First-principles data

compound	symmetry	functional	theoretical least direct gap [eV]
WFeGe	F-43m	HSE06 hybrid DFT	1.79